SCAN predicts that Ba2LiAg3In2Ge2 in Pmm2 (remark: doubtful: it includes the strain energy of another functional's geometry) has a formation energy referenced to the P-4m2 phases of Ba2LiAg3In4 and Ba2LiAg3Ge4 of 5.358 meV/atom.